Relaxed structures from a DFT study of the reaction O-TiCl3* + H2O → O-TiCl2(OH)* + HCl (co-reactant's ligand exchange; following O-H* + TiCl4 → O-TiCl3* + HCl; the grafted Ti is bonded to one O and two OH of the surface) on hydroxylated α-Al2O3(0001), with 15.3 bridging OH per nm²

They can include metastable forms, forms that only their symmetry keeps from distorting, and reference structures, such as a clean host or a free molecule. Many lattices were held, and may come from another functional. Learned potentials proposed many of the starting structures, and made any amorphous part.

A slab (49 Al, 3 Cl, 22 H, 85 O and 1 Ti atoms), relaxed in r2SCAN+rVV10 with the first 35 atoms held:
160
Lattice="12.5758 0 0 -6.2879 10.891 0 0 0 25" pbc="T T F"
Al 0.001 0 6
Al 8.085 1.556 6
Al 3.594 3.112 6
Al -0.897 4.668 6
Al 7.187 6.224 6
Al 2.696 7.78 6
Al -1.796 9.335 6
O 11.002 0.59 6.137
O 1.299 1.069 6.137
O 3.871 1.453 6.137
O 6.511 2.146 6.137
O 9.383 2.625 6.137
O -0.621 3.009 6.137
O 2.019 3.702 6.137
O 4.892 4.181 6.137
O 7.464 4.565 6.137
O -2.472 5.258 6.137
O 0.401 5.737 6.137
O 2.972 6.121 6.137
O 5.612 6.814 6.137
O -4.091 7.293 6.137
O -1.519 7.677 6.137
O 1.121 8.369 6.137
O 3.994 8.848 6.137
O 6.565 9.233 6.137
O -3.37 9.925 6.137
O -0.498 10.404 6.137
O 2.074 10.789 6.137
Al 5.391 1.038 7.002
Al 0.899 2.594 7.002
Al 8.984 4.149 7.002
Al 4.492 5.705 7.002
Al 0.001 7.261 7.002
Al -4.491 8.817 7.002
Al 3.594 10.373 7.002
Al 2.696 0.516 7.279
Al 10.779 2.073 7.279
Al 6.291 3.63 7.279
Al 1.797 5.187 7.273
Al -2.696 6.744 7.278
Al 5.392 8.298 7.279
Al 0.899 9.857 7.278
O 4.278 0.069 8.278
O 6.789 0.561 8.278
O 9.6 0.933 8.277
O -0.215 1.621 8.281
O 2.296 2.116 8.275
O 5.111 2.49 8.276
O 7.872 3.178 8.281
O 10.383 3.667 8.276
O 0.614 4.044 8.278
O 3.376 4.734 8.277
O 5.889 5.224 8.277
O 8.702 5.597 8.279
O -1.116 6.292 8.276
O 1.397 6.784 8.278
O 4.207 7.154 8.274
O 6.974 7.843 8.277
O -3.092 8.338 8.274
O -0.284 8.713 8.278
O 2.477 9.405 8.278
O 4.991 9.894 8.276
O -4.773 10.265 8.274
Al 3.602 3.107 9.136
Al -0.908 4.665 9.137
Al 2.698 7.788 9.144
Al 8.088 1.556 9.157
Al 7.192 6.222 9.156
Al -1.802 9.339 9.154
Al -6.284 10.882 9.155
Al 5.396 1.038 9.614
Al 0.894 2.572 9.6
Al 8.975 4.149 9.618
Al 4.506 5.708 9.599
Al -0.015 7.283 9.596
Al -4.49 8.812 9.612
Al 3.595 10.377 9.611
O 0.204 5.632 10.437
O 2.968 6.343 10.443
O 5.803 6.704 10.448
O 8.365 0.129 10.459
O 11.191 0.477 10.466
O 1.115 0.95 10.454
O 3.864 1.677 10.45
O 6.694 2.04 10.47
O 9.21 2.523 10.47
O -0.601 3.232 10.477
O 2.197 3.597 10.453
O 4.681 4.081 10.471
O 7.456 4.786 10.466
O -2.28 5.138 10.467
O 8.304 7.181 10.465
O -1.525 7.901 10.459
O 1.306 8.252 10.473
O 3.807 8.736 10.452
O 6.565 9.45 10.46
O -3.18 9.809 10.46
O -0.676 10.295 10.462
Al 1.783 5.203 11.229
Al 2.699 0.502 11.396
Al 10.791 2.063 11.406
Al 6.28 3.629 11.426
Al -2.698 6.739 11.395
Al 5.397 8.287 11.397
Al 0.913 9.87 11.394
Al 12.557 0 11.724
Al 8.071 1.591 11.727
Al 3.58 3.104 11.695
Al -0.896 4.661 11.706
Al 7.155 6.231 11.726
Al 2.697 7.815 11.722
Al -1.794 9.348 11.722
O 2.408 2.016 12.535
O -1.271 6.22 12.524
O 4.217 7.303 12.518
O 6.939 0.456 12.595
O 9.611 1.111 12.573
O -0.408 1.524 12.625
O 5.081 2.69 12.589
O 7.658 3.1 12.624
O -1.979 3.547 12.638
O 3.125 4.692 12.63
O 6.005 5.123 12.576
O 8.698 5.769 12.583
O 1.552 6.654 12.625
H 0.644 7.033 12.622
O 6.766 7.759 12.616
O -2.938 8.225 12.597
H 7.511 8.384 12.638
O -0.244 8.876 12.572
O 2.276 9.325 12.612
O 5.127 9.768 12.587
O -4.764 10.431 12.567
O -2.22 10.869 12.615
H 4.799 0.618 12.677
H 0.379 2.092 12.668
H 8.381 3.747 12.683
O 0.673 4.348 12.673
H 3.896 5.307 12.677
H 3.038 9.93 12.665
H 7.282 0.209 13.458
H 9.769 1.361 13.484
H 2.596 1.878 13.47
H 5.214 2.969 13.51
H -1.572 3.259 13.462
H 6.187 4.867 13.491
H 8.753 6.043 13.5
H -1.328 6.186 13.486
H 4.31 7.344 13.476
H -2.653 8.059 13.498
H -0.098 9.139 13.483
H 5.429 9.485 13.455
H -4.595 10.67 13.48
Ti 1.61 5.015 14.055
O 5.481 3.971 15.071
Cl 1.919 3.166 15.339
H 4.743 4.572 15.296
Cl -0.082 5.941 15.298
Cl 3.294 6.241 15.253
H 5.762 3.574 15.9

A slab (49 Al, 3 Cl, 22 H, 85 O and 1 Ti atoms), relaxed in r2SCAN+rVV10 with the first 35 atoms held:
160
Lattice="12.5758 0 0 -6.2879 10.891 0 0 0 25" pbc="T T F"
Al 0.001 0 6
Al 8.085 1.556 6
Al 3.594 3.112 6
Al -0.897 4.668 6
Al 7.187 6.224 6
Al 2.696 7.78 6
Al -1.796 9.335 6
O 11.002 0.59 6.137
O 1.299 1.069 6.137
O 3.871 1.453 6.137
O 6.511 2.146 6.137
O 9.383 2.625 6.137
O -0.621 3.009 6.137
O 2.019 3.702 6.137
O 4.892 4.181 6.137
O 7.464 4.565 6.137
O -2.472 5.258 6.137
O 0.401 5.737 6.137
O 2.972 6.121 6.137
O 5.612 6.814 6.137
O -4.091 7.293 6.137
O -1.519 7.677 6.137
O 1.121 8.369 6.137
O 3.994 8.848 6.137
O 6.565 9.233 6.137
O -3.37 9.925 6.137
O -0.498 10.404 6.137
O 2.074 10.789 6.137
Al 5.391 1.038 7.002
Al 0.899 2.594 7.002
Al 8.984 4.149 7.002
Al 4.492 5.705 7.002
Al 0.001 7.261 7.002
Al -4.491 8.817 7.002
Al 3.594 10.373 7.002
Al 2.695 0.516 7.28
Al 10.78 2.073 7.279
Al 6.291 3.63 7.278
Al 1.797 5.187 7.274
Al -2.695 6.744 7.278
Al 5.392 8.3 7.279
Al 0.899 9.857 7.278
O 4.277 0.07 8.279
O 6.788 0.562 8.278
O 9.599 0.934 8.276
O -0.213 1.622 8.281
O 2.296 2.115 8.276
O 5.11 2.491 8.278
O 7.871 3.178 8.281
O 10.383 3.667 8.278
O 0.615 4.043 8.277
O 3.378 4.733 8.279
O 5.889 5.223 8.28
O 8.702 5.597 8.278
O -1.115 6.292 8.275
O 1.398 6.784 8.275
O 4.209 7.152 8.274
O 6.973 7.843 8.276
O -3.093 8.338 8.274
O -0.285 8.713 8.277
O 2.476 9.406 8.275
O 4.991 9.894 8.275
O -4.774 10.264 8.275
Al 3.599 3.106 9.137
Al -0.903 4.665 9.14
Al 7.192 6.223 9.148
Al 2.697 7.788 9.142
Al 8.089 1.556 9.156
Al -1.803 9.339 9.153
Al 6.291 10.883 9.16
Al 5.392 1.037 9.614
Al 0.895 2.57 9.604
Al 8.982 4.148 9.615
Al 4.503 5.709 9.601
Al -0.014 7.281 9.595
Al -4.491 8.816 9.611
Al 3.596 10.378 9.611
O 0.205 5.633 10.434
O 2.968 6.341 10.443
O 3.804 8.733 10.442
O 8.364 0.13 10.458
O 11.19 0.481 10.46
O 1.114 0.946 10.457
O 3.864 1.679 10.455
O 6.694 2.04 10.471
O 9.206 2.525 10.473
O -0.6 3.233 10.478
O 2.2 3.599 10.452
O 4.687 4.083 10.482
O 7.458 4.785 10.464
O -2.278 5.137 10.467
O 5.803 6.703 10.457
O 8.305 7.179 10.461
O -1.525 7.901 10.457
O 1.304 8.253 10.467
O 6.562 9.445 10.461
O -3.18 9.809 10.461
O -0.676 10.295 10.462
Al 1.779 5.204 11.243
Al 2.695 0.498 11.406
Al 10.793 2.064 11.407
Al 6.286 3.63 11.409
Al -2.69 6.735 11.393
Al 5.386 8.299 11.401
Al 0.914 9.868 11.392
Al 8.072 1.587 11.728
Al 3.569 3.108 11.697
Al -0.886 4.659 11.714
Al 7.167 6.23 11.705
Al 2.696 7.813 11.715
Al -1.794 9.343 11.721
Al 6.26 10.885 11.738
O 2.411 2.013 12.535
O -1.272 6.22 12.521
O 4.217 7.303 12.52
O 6.94 0.454 12.602
O 9.609 1.117 12.573
O -0.412 1.526 12.623
O 5.088 2.684 12.576
O 7.653 3.104 12.629
O -1.981 3.549 12.638
O 3.129 4.689 12.631
O 6.017 5.127 12.594
O 8.699 5.763 12.579
O 1.557 6.658 12.62
H 0.65 7.036 12.621
O 6.794 7.756 12.613
O -2.942 8.221 12.592
H 7.532 8.394 12.606
O -0.243 8.874 12.568
O 2.281 9.326 12.603
O 5.116 9.766 12.57
H 3.05 9.924 12.649
O -4.767 10.425 12.567
O -2.218 10.86 12.616
H 4.811 0.596 12.67
H 0.372 2.098 12.67
H 8.392 3.735 12.676
O 0.683 4.356 12.67
H 3.894 5.306 12.702
H 7.304 0.186 13.451
H 9.772 1.354 13.487
H 2.543 1.888 13.482
H 5.24 2.851 13.507
H -1.582 3.262 13.466
H 6.324 4.872 13.469
H 8.781 6.045 13.492
H -1.301 6.207 13.486
H 4.261 7.421 13.477
H -2.677 8.07 13.502
H -0.099 9.127 13.483
H 5.274 9.535 13.504
H -4.626 10.616 13.497
Ti 1.623 5.018 14.076
H 6.229 8.008 14.288
O 5.824 8.564 14.986
Cl 3.303 6.214 15.236
Cl 1.89 3.153 15.331
Cl -0.083 5.953 15.291
H 5.231 7.99 15.486

A slab (49 Al, 2 Cl, 21 H, 85 O and 1 Ti atoms), relaxed in r2SCAN+rVV10 with the first 35 atoms held:
158
Lattice="12.5758 0 0 -6.2879 10.891 0 0 0 25" pbc="T T F"
Al 0.001 0 6
Al 8.085 1.556 6
Al 3.594 3.112 6
Al -0.897 4.668 6
Al 7.187 6.224 6
Al 2.696 7.78 6
Al -1.796 9.335 6
O 11.002 0.59 6.137
O 1.299 1.069 6.137
O 3.871 1.453 6.137
O 6.511 2.146 6.137
O 9.383 2.625 6.137
O -0.621 3.009 6.137
O 2.019 3.702 6.137
O 4.892 4.181 6.137
O 7.464 4.565 6.137
O -2.472 5.258 6.137
O 0.401 5.737 6.137
O 2.972 6.121 6.137
O 5.612 6.814 6.137
O -4.091 7.293 6.137
O -1.519 7.677 6.137
O 1.121 8.369 6.137
O 3.994 8.848 6.137
O 6.565 9.233 6.137
O -3.37 9.925 6.137
O -0.498 10.404 6.137
O 2.074 10.789 6.137
Al 5.391 1.038 7.002
Al 0.899 2.594 7.002
Al 8.984 4.149 7.002
Al 4.492 5.705 7.002
Al 0.001 7.261 7.002
Al -4.491 8.817 7.002
Al 3.594 10.373 7.002
Al 2.695 0.517 7.279
Al 10.78 2.073 7.279
Al 6.291 3.63 7.279
Al 1.797 5.187 7.273
Al -2.695 6.744 7.278
Al 5.392 8.299 7.279
Al 0.899 9.857 7.278
O 4.277 0.07 8.279
O 6.788 0.562 8.278
O 9.6 0.933 8.277
O -0.215 1.62 8.28
O 2.296 2.114 8.274
O 5.11 2.49 8.278
O 7.871 3.179 8.282
O 10.382 3.669 8.278
O 0.614 4.042 8.274
O 3.379 4.733 8.276
O 5.89 5.224 8.279
O 8.702 5.597 8.28
O -1.117 6.292 8.274
O 1.397 6.785 8.274
O 4.209 7.154 8.274
O 6.974 7.844 8.278
O -3.093 8.338 8.275
O -0.286 8.713 8.278
O 2.477 9.404 8.277
O 4.991 9.893 8.276
O -4.773 10.264 8.275
Al 3.598 3.107 9.138
Al -0.903 4.667 9.139
Al 2.697 7.785 9.144
Al 8.089 1.557 9.155
Al 7.192 6.223 9.154
Al -1.802 9.339 9.153
Al -6.284 10.882 9.155
Al 5.392 1.039 9.613
Al 0.894 2.573 9.601
Al 8.981 4.151 9.617
Al 4.503 5.708 9.599
Al -0.015 7.28 9.595
Al -4.49 8.814 9.613
Al 3.596 10.375 9.611
O 2.202 3.598 10.442
O 0.201 5.632 10.427
O 2.967 6.342 10.439
O 8.365 0.129 10.458
O 11.19 0.476 10.465
O 1.115 0.949 10.454
O 3.865 1.679 10.456
O 6.694 2.04 10.471
O 9.205 2.524 10.472
O -0.607 3.23 10.47
O 4.689 4.082 10.477
O 7.459 4.788 10.467
O -2.28 5.142 10.475
O 5.802 6.703 10.454
O 8.306 7.182 10.467
O -1.523 7.899 10.464
O 1.304 8.255 10.465
O 3.807 8.735 10.454
O 6.564 9.449 10.462
O -3.18 9.81 10.463
O -0.677 10.297 10.461
Al 1.777 5.199 11.242
Al 2.699 0.505 11.403
Al 10.79 2.064 11.402
Al 6.286 3.633 11.409
Al -2.692 6.735 11.407
Al 5.392 8.289 11.403
Al 0.913 9.867 11.385
Al 12.558 0.003 11.724
Al 8.07 1.588 11.726
Al 3.568 3.118 11.699
Al -0.893 4.659 11.711
Al 7.16 6.243 11.718
Al 2.694 7.807 11.719
Al -1.797 9.345 11.719
O 2.411 2.017 12.532
O -1.276 6.207 12.549
O 4.213 7.303 12.526
O 6.942 0.451 12.603
O 9.608 1.108 12.571
O -0.411 1.526 12.621
O 5.089 2.68 12.573
O 7.653 3.102 12.63
O -1.989 3.542 12.632
O 0.671 4.337 12.635
O 3.124 4.688 12.628
O 6.011 5.124 12.589
O 8.691 5.769 12.588
O 1.544 6.651 12.597
H 0.641 7.038 12.599
O 6.765 7.762 12.62
O -2.938 8.222 12.601
H 7.506 8.391 12.644
O -0.247 8.875 12.573
O 2.274 9.322 12.607
O 5.126 9.772 12.589
O -4.765 10.432 12.572
O -2.217 10.862 12.618
H 4.806 0.605 12.67
H 0.366 2.109 12.662
H 8.391 3.736 12.677
H 3.885 5.308 12.686
H 3.039 9.923 12.657
H 7.323 0.182 13.444
H 9.774 1.355 13.482
H 2.519 1.93 13.487
H 5.237 2.862 13.502
H -1.58 3.257 13.456
H 6.31 4.889 13.472
H 8.769 6.066 13.496
H -1.204 6.195 13.512
H 4.281 7.349 13.486
H -2.63 8.048 13.493
H -0.1 9.177 13.471
H 5.423 9.492 13.459
H -4.597 10.682 13.482
Ti 1.546 5.03 14.069
O 0.076 5.774 14.906
Cl 1.868 3.15 15.346
Cl 3.117 6.322 15.276
H 0.272 6.221 15.738

A slab (49 Al, 2 Cl, 21 H, 85 O and 1 Ti atoms), relaxed in r2SCAN+rVV10 with the first 35 atoms held:
158
Lattice="12.5758 0 0 -6.2879 10.891 0 0 0 25" pbc="T T F"
Al 0.001 0 6
Al 8.085 1.556 6
Al 3.594 3.112 6
Al -0.897 4.668 6
Al 7.187 6.224 6
Al 2.696 7.78 6
Al -1.796 9.335 6
O 11.002 0.59 6.137
O 1.299 1.069 6.137
O 3.871 1.453 6.137
O 6.511 2.146 6.137
O 9.383 2.625 6.137
O -0.621 3.009 6.137
O 2.019 3.702 6.137
O 4.892 4.181 6.137
O 7.464 4.565 6.137
O -2.472 5.258 6.137
O 0.401 5.737 6.137
O 2.972 6.121 6.137
O 5.612 6.814 6.137
O -4.091 7.293 6.137
O -1.519 7.677 6.137
O 1.121 8.369 6.137
O 3.994 8.848 6.137
O 6.565 9.233 6.137
O -3.37 9.925 6.137
O -0.498 10.404 6.137
O 2.074 10.789 6.137
Al 5.391 1.038 7.002
Al 0.899 2.594 7.002
Al 8.984 4.149 7.002
Al 4.492 5.705 7.002
Al 0.001 7.261 7.002
Al -4.491 8.817 7.002
Al 3.594 10.373 7.002
Al 2.695 0.516 7.278
Al 10.779 2.073 7.279
Al 6.291 3.63 7.278
Al 1.796 5.188 7.274
Al -2.695 6.744 7.278
Al 5.391 8.299 7.28
Al 0.899 9.856 7.278
O 4.278 0.069 8.278
O 6.79 0.562 8.278
O 9.601 0.933 8.278
O -0.214 1.62 8.282
O 2.296 2.114 8.274
O 5.11 2.49 8.277
O 7.871 3.178 8.281
O 10.382 3.668 8.276
O 0.614 4.042 8.275
O 3.377 4.733 8.276
O 5.889 5.224 8.278
O 8.701 5.597 8.279
O -1.117 6.293 8.272
O 1.397 6.785 8.274
O 4.208 7.154 8.275
O 6.973 7.845 8.277
O -3.094 8.338 8.274
O -0.285 8.714 8.277
O 2.478 9.405 8.279
O 4.991 9.894 8.278
O -4.773 10.266 8.276
Al 3.599 3.107 9.133
Al -0.905 4.669 9.14
Al 2.696 7.785 9.149
Al 8.091 1.556 9.155
Al 7.19 6.223 9.152
Al -1.801 9.337 9.152
Al -6.284 10.882 9.157
Al 5.396 1.036 9.611
Al 0.894 2.577 9.599
Al 8.98 4.151 9.615
Al 4.499 5.71 9.601
Al -0.013 7.28 9.597
Al -4.491 8.813 9.611
Al 3.596 10.374 9.613
O 0.203 5.632 10.425
O 2.966 6.34 10.443
O 8.366 0.131 10.46
O 11.192 0.479 10.472
O 1.118 0.955 10.463
O 3.868 1.676 10.452
O 6.695 2.04 10.47
O 9.205 2.524 10.471
O -0.606 3.229 10.472
O 2.2 3.592 10.451
O 4.689 4.079 10.473
O 7.458 4.788 10.466
O -2.28 5.139 10.465
O 5.802 6.704 10.452
O 8.304 7.182 10.464
O -1.526 7.901 10.456
O 1.306 8.256 10.466
O 3.807 8.736 10.458
O 6.564 9.453 10.463
O -3.179 9.808 10.46
O -0.676 10.296 10.462
Al 1.771 5.203 11.26
Al 2.706 0.499 11.391
Al 10.789 2.069 11.404
Al 6.288 3.632 11.406
Al -2.694 6.733 11.396
Al 5.391 8.291 11.404
Al 0.913 9.866 11.39
Al 12.561 0.005 11.728
Al 8.071 1.588 11.726
Al 3.571 3.11 11.687
Al -0.883 4.662 11.712
Al 7.158 6.242 11.716
Al 2.69 7.805 11.73
Al -1.794 9.339 11.72
O -1.278 6.218 12.522
O 4.216 7.311 12.527
O 6.939 0.456 12.601
O 9.613 1.115 12.576
O -0.391 1.541 12.631
O 2.43 2.006 12.564
H 0.386 2.126 12.598
O 5.089 2.678 12.573
O 7.652 3.103 12.627
O -1.996 3.551 12.623
O 0.675 4.338 12.638
O 3.127 4.672 12.616
O 6.004 5.125 12.583
O 8.689 5.768 12.584
O 1.562 6.65 12.617
H 0.654 7.02 12.627
O 6.765 7.762 12.618
O -2.939 8.221 12.601
H 7.513 8.384 12.639
O -0.245 8.877 12.567
O 2.275 9.327 12.61
O 5.131 9.778 12.595
O -4.757 10.427 12.562
O -2.214 10.863 12.616
H 4.824 0.589 12.66
H 8.385 3.742 12.675
H 3.89 5.288 12.694
H 3.04 9.926 12.661
H 7.3 0.183 13.449
H 9.759 1.367 13.489
H 2.723 1.831 13.464
H 5.248 2.88 13.496
H -1.616 3.289 13.467
H 6.281 4.908 13.478
H 8.77 6.06 13.494
H -1.27 6.206 13.489
H 4.306 7.307 13.487
H -2.629 8.042 13.492
H -0.092 9.115 13.483
H 5.427 9.482 13.46
H -4.566 10.629 13.478
Ti 1.631 4.926 14.099
H 1.062 2.688 14.797
O 1.734 3.352 14.996
Cl -0.112 5.888 15.296
Cl 3.343 6.022 15.257

A slab (49 Al, 2 Cl, 21 H, 85 O and 1 Ti atoms), relaxed in r2SCAN+rVV10 with the first 35 atoms held:
158
Lattice="12.5758 0 0 -6.2879 10.891 0 0 0 25" pbc="T T F"
Al 0.001 0 6
Al 8.085 1.556 6
Al 3.594 3.112 6
Al -0.897 4.668 6
Al 7.187 6.224 6
Al 2.696 7.78 6
Al -1.796 9.335 6
O 11.002 0.59 6.137
O 1.299 1.069 6.137
O 3.871 1.453 6.137
O 6.511 2.146 6.137
O 9.383 2.625 6.137
O -0.621 3.009 6.137
O 2.019 3.702 6.137
O 4.892 4.181 6.137
O 7.464 4.565 6.137
O -2.472 5.258 6.137
O 0.401 5.737 6.137
O 2.972 6.121 6.137
O 5.612 6.814 6.137
O -4.091 7.293 6.137
O -1.519 7.677 6.137
O 1.121 8.369 6.137
O 3.994 8.848 6.137
O 6.565 9.233 6.137
O -3.37 9.925 6.137
O -0.498 10.404 6.137
O 2.074 10.788 6.137
Al 5.39 1.038 7.002
Al 0.899 2.594 7.002
Al 8.984 4.149 7.002
Al 4.492 5.705 7.002
Al 0.001 7.261 7.002
Al -4.49 8.817 7.002
Al 3.594 10.373 7.002
Al 2.695 0.516 7.279
Al 10.78 2.073 7.28
Al 6.291 3.63 7.278
Al 1.797 5.188 7.274
Al -2.695 6.744 7.278
Al 5.392 8.299 7.28
Al 0.899 9.856 7.279
O 4.277 0.07 8.28
O 6.788 0.562 8.278
O 9.6 0.933 8.278
O -0.214 1.62 8.281
O 2.296 2.114 8.273
O 5.109 2.49 8.278
O 7.871 3.178 8.282
O 10.382 3.667 8.277
O 0.613 4.043 8.274
O 3.379 4.734 8.275
O 5.89 5.224 8.278
O 8.702 5.597 8.279
O -1.117 6.292 8.274
O 1.397 6.785 8.276
O 4.209 7.154 8.275
O 6.974 7.844 8.278
O -3.093 8.339 8.275
O -0.285 8.714 8.278
O 2.478 9.405 8.279
O 4.991 9.893 8.277
O -4.774 10.265 8.276
Al 3.598 3.108 9.134
Al -0.904 4.666 9.138
Al 2.697 7.786 9.148
Al 8.089 1.556 9.156
Al 7.192 6.224 9.152
Al -1.802 9.339 9.155
Al 6.292 10.882 9.156
Al 5.392 1.037 9.614
Al 0.895 2.572 9.601
Al 8.981 4.15 9.616
Al 4.503 5.71 9.599
Al -0.014 7.281 9.597
Al -4.49 8.816 9.614
Al 3.595 10.375 9.613
O 2.202 3.599 10.437
O 0.203 5.633 10.431
O 2.967 6.344 10.44
O 8.364 0.13 10.46
O 11.19 0.477 10.466
O 1.116 0.95 10.458
O 3.863 1.677 10.459
O 6.694 2.04 10.471
O 9.205 2.524 10.473
O -0.605 3.229 10.471
O 4.691 4.08 10.472
O 7.46 4.789 10.467
O -2.279 5.138 10.469
O 5.803 6.703 10.452
O 8.306 7.182 10.466
O -1.524 7.9 10.46
O 1.305 8.254 10.469
O 3.806 8.735 10.458
O 6.564 9.45 10.464
O -3.181 9.81 10.466
O -0.677 10.296 10.463
Al 1.779 5.203 11.241
Al 2.699 0.503 11.412
Al 10.79 2.065 11.404
Al 6.289 3.634 11.406
Al -2.691 6.734 11.398
Al 5.39 8.289 11.403
Al 0.912 9.867 11.391
Al 12.557 0.003 11.725
Al 8.07 1.588 11.728
Al 3.572 3.109 11.689
Al -0.885 4.657 11.708
Al 7.162 6.243 11.715
Al 2.687 7.806 11.729
Al -1.796 9.344 11.722
O 2.413 2.023 12.54
O -1.267 6.213 12.533
O 4.213 7.303 12.526
O 6.94 0.455 12.604
O 9.609 1.113 12.574
O -0.41 1.527 12.623
H 0.364 2.114 12.65
O 5.092 2.681 12.57
O 7.653 3.105 12.629
O -1.986 3.549 12.632
O 0.684 4.323 12.637
O 3.134 4.687 12.599
O 6.009 5.127 12.584
O 8.694 5.77 12.589
O 1.557 6.644 12.622
H 0.647 7.009 12.628
O 6.765 7.76 12.62
O -2.935 8.219 12.603
H 7.506 8.39 12.645
O -0.245 8.878 12.569
O 2.274 9.326 12.612
O 5.126 9.772 12.59
O -4.766 10.432 12.575
O -2.218 10.86 12.622
H 4.807 0.6 12.674
H 8.389 3.74 12.679
H 3.893 5.309 12.67
H 3.041 9.925 12.659
H 7.312 0.179 13.447
H 9.773 1.358 13.486
H 2.473 1.999 13.502
H 5.248 2.869 13.496
H -1.587 3.273 13.464
H 6.293 4.902 13.474
H 8.76 6.081 13.494
H -1.312 6.16 13.496
H 4.303 7.32 13.486
H -2.626 8.048 13.495
H -0.095 9.131 13.482
H 5.421 9.489 13.46
H -4.594 10.68 13.484
Ti 1.631 4.925 14.066
O 1.953 3.346 14.942
Cl -0.115 5.764 15.333
Cl 3.31 6.085 15.274
H 2.393 3.443 15.796

A slab (49 Al, 2 Cl, 21 H, 85 O and 1 Ti atoms), relaxed in r2SCAN+rVV10 with the first 35 atoms held:
158
Lattice="12.5758 0 0 -6.2879 10.891 0 0 0 25" pbc="T T F"
Al 0.001 0 6
Al 8.085 1.556 6
Al 3.594 3.112 6
Al -0.897 4.668 6
Al 7.187 6.224 6
Al 2.696 7.78 6
Al -1.796 9.335 6
O 11.002 0.59 6.137
O 1.299 1.069 6.137
O 3.871 1.453 6.137
O 6.511 2.146 6.137
O 9.383 2.625 6.137
O -0.621 3.009 6.137
O 2.019 3.702 6.137
O 4.892 4.181 6.137
O 7.464 4.565 6.137
O -2.472 5.258 6.137
O 0.401 5.737 6.137
O 2.972 6.121 6.137
O 5.612 6.814 6.137
O -4.091 7.293 6.137
O -1.519 7.677 6.137
O 1.121 8.369 6.137
O 3.994 8.848 6.137
O 6.565 9.233 6.137
O -3.37 9.925 6.137
O -0.498 10.404 6.137
O 2.074 10.789 6.137
Al 5.391 1.038 7.002
Al 0.899 2.594 7.002
Al 8.984 4.149 7.002
Al 4.492 5.705 7.002
Al 0.001 7.261 7.002
Al -4.491 8.817 7.002
Al 3.594 10.373 7.002
Al 2.695 0.516 7.279
Al 10.779 2.073 7.279
Al 6.291 3.63 7.279
Al 1.796 5.188 7.274
Al -2.695 6.744 7.278
Al 5.392 8.299 7.28
Al 0.899 9.857 7.279
O 4.277 0.07 8.28
O 6.788 0.562 8.278
O 9.6 0.933 8.278
O -0.214 1.62 8.281
O 2.296 2.113 8.273
O 5.109 2.489 8.278
O 7.871 3.178 8.282
O 10.382 3.667 8.277
O 0.613 4.043 8.274
O 3.379 4.734 8.275
O 5.89 5.224 8.278
O 8.702 5.597 8.279
O -1.117 6.292 8.273
O 1.397 6.785 8.275
O 4.208 7.154 8.274
O 6.973 7.844 8.277
O -3.093 8.339 8.275
O -0.286 8.714 8.278
O 2.478 9.404 8.279
O 4.991 9.893 8.277
O -4.774 10.264 8.276
Al 3.598 3.108 9.134
Al -0.905 4.666 9.138
Al 2.697 7.786 9.148
Al 8.089 1.556 9.156
Al 7.192 6.224 9.152
Al -1.803 9.339 9.154
Al 6.292 10.882 9.156
Al 5.392 1.037 9.613
Al 0.895 2.573 9.601
Al 8.981 4.149 9.615
Al 4.503 5.709 9.599
Al -0.014 7.281 9.596
Al -4.491 8.815 9.613
Al 3.595 10.374 9.612
O 2.202 3.599 10.438
O 0.203 5.632 10.43
O 2.967 6.343 10.439
O 8.364 0.13 10.46
O 11.19 0.476 10.466
O 1.116 0.95 10.458
O 3.863 1.677 10.458
O 6.694 2.04 10.47
O 9.206 2.524 10.472
O -0.605 3.229 10.47
O 4.691 4.08 10.473
O 7.46 4.789 10.466
O -2.279 5.138 10.468
O 5.803 6.703 10.452
O 8.306 7.182 10.465
O -1.525 7.9 10.46
O 1.305 8.254 10.468
O 3.806 8.735 10.457
O 6.564 9.449 10.463
O -3.181 9.81 10.465
O -0.677 10.296 10.462
Al 1.779 5.203 11.24
Al 2.699 0.503 11.412
Al 10.79 2.065 11.404
Al 6.289 3.633 11.406
Al -2.691 6.734 11.397
Al 5.39 8.289 11.403
Al 0.912 9.867 11.39
Al 12.557 0.003 11.725
Al 8.07 1.588 11.728
Al 3.573 3.109 11.69
Al -0.885 4.657 11.708
Al 7.162 6.244 11.715
Al 2.687 7.806 11.728
Al -1.796 9.343 11.721
O 2.414 2.023 12.541
O -1.267 6.214 12.532
O 4.213 7.303 12.526
O 6.94 0.455 12.603
O 9.609 1.112 12.573
O -0.41 1.527 12.623
O 5.092 2.68 12.57
O 7.654 3.105 12.629
O -1.986 3.549 12.631
O 0.684 4.323 12.637
O 3.135 4.687 12.6
O 6.009 5.126 12.584
O 8.694 5.769 12.587
O 1.557 6.644 12.621
H 0.646 7.01 12.627
O 6.765 7.76 12.619
O -2.936 8.219 12.601
H 7.507 8.39 12.644
O -0.245 8.877 12.567
O 2.274 9.325 12.611
O 5.126 9.772 12.59
O -4.766 10.432 12.575
O -2.218 10.86 12.621
H 4.808 0.599 12.673
H 0.364 2.114 12.651
H 8.39 3.739 12.678
H 3.894 5.309 12.671
H 3.04 9.924 12.659
H 7.309 0.179 13.447
H 9.775 1.354 13.485
H 2.477 1.997 13.503
H 5.25 2.865 13.496
H -1.589 3.275 13.465
H 6.293 4.902 13.474
H 8.765 6.07 13.495
H -1.308 6.163 13.496
H 4.301 7.32 13.485
H -2.634 8.05 13.496
H -0.094 9.129 13.48
H 5.424 9.487 13.458
H -4.595 10.681 13.485
Ti 1.631 4.927 14.065
O 1.954 3.35 14.946
Cl -0.117 5.764 15.332
Cl 3.306 6.094 15.272
H 2.389 3.443 15.803
